Calculated properties

* Ba2HgTeO6 [I4/m]: r2SCAN+rVV10 hole effective mass in the heaviest direction 1.52 m0, VB1–VB2 splitting at the VBM 0.34 eV, minimum vertical separation between the two lowest conduction bands near the CBM 4.01 eV, minimum splitting between the top two valence bands near the VBM 0.16 eV, energy separation between the CBM and the opposite-spin conduction band edge 0.00 eV, splitting between the spin-up and spin-down valence band maxima 0.00 eV
* Sc3Ni2PtBi3 [I-4m2, No. 119]: r2SCAN+rVV10 hole effective mass in the heaviest direction 0.38 m0, VB1–VB2 splitting at the VBM 0.00 eV, minimum energy separation to the next conduction band for states near the CBM 0.16 eV, minimum splitting between the top two valence bands near the VBM 0.00 eV, averaged effective mass of the heavier carrier type (electron or hole) 1.07 m0, contrast in directionality between electrons and holes 2.8
* KFeZnAs2 [I-4m2, No. 119]: r²SCAN hole effective mass in the heaviest direction 0.57 m0, VB1–VB2 splitting at the VBM 1.13 eV, minimum energy separation to the next conduction band for states near the CBM 0.19 eV, minimum splitting between the top two valence bands near the VBM 0.97 eV
* CsMnAs [P4/nmm, No. 129]: r2SCAN+rVV10 (remark: or more) hole effective mass in the heaviest direction 50 m0
* Y2CI2 [P-3m1, No. 164]: r2SCAN+rVV10 hole effective mass in the heaviest direction 3.60 m0, VB1–VB2 splitting at the VBM 0.00 eV, minimum energy separation to the next conduction band for states near the CBM 3.13 eV, minimum splitting between the top two valence bands near the VBM 0.00 eV, average in-plane hole effective mass 0.59 m0
* Li2GeO3 [Cmc21]: r²SCAN hole effective mass in the heaviest direction 8.12 m0, VB1–VB2 splitting at the VBM 0.00 eV, minimum energy separation to the next conduction band for states near the CBM 3.29 eV, minimum splitting between the top two valence bands near the VBM 0.00 eV, energy separation between the CBM and the opposite-spin conduction band edge 0.00 eV, splitting between the spin-up and spin-down valence band maxima 0.00 eV
* Al2S3 [R-3c, No. 167]: r2SCAN+rVV10 hole effective mass in the heaviest direction 1.15 m0, VB1–VB2 splitting at the VBM 0.24 eV, minimum energy separation to the next conduction band for states near the CBM 0.52 eV, minimum splitting between the top two valence bands near the VBM 0.00 eV
* NaLaHgSe3 [R3m, No. 160]: r2SCAN+rVV10 hole effective mass in the heaviest direction 4.07 m0, VB1–VB2 splitting at the VBM 0.00 eV, minimum energy separation to the next conduction band for states near the CBM 2.13 eV, minimum splitting between the top two valence bands near the VBM 0.00 eV, energy separation between the CBM and the opposite-spin conduction band edge 0.00 eV, splitting between the spin-up and spin-down valence band maxima 0.00 eV
* CdI2-type SiS2: r2SCAN+rVV10 hole effective mass in the heaviest direction 4.40 m0, VB1–VB2 splitting at the VBM 0.22 eV, minimum energy separation to the next conduction band for states near the CBM 3.51 eV, minimum splitting between the top two valence bands near the VBM 0.10 eV
* NaCaI3 [Pnma, No. 62]: r2SCAN+rVV10 hole effective mass in the heaviest direction 4.81 m0, VB1–VB2 splitting at the VBM 0.15 eV, minimum energy separation to the next conduction band for states near the CBM 0.00 eV, minimum splitting between the top two valence bands near the VBM 0.06 eV, energy separation between the CBM and the opposite-spin conduction band edge 0.00 eV, splitting between the spin-up and spin-down valence band maxima 0.00 eV
* MgSnN2 [Pna21]: r²SCAN hole effective mass in the heaviest direction 2.96 m0, VB1–VB2 splitting at the VBM 0.10 eV, minimum energy separation to the next conduction band for states near the CBM 2.45 eV, minimum splitting between the top two valence bands near the VBM 0.02 eV
* Tl3I2Br [Cmmm, No. 65]: r2SCAN+rVV10 (remark: or more) hole effective mass in the heaviest direction 50 m0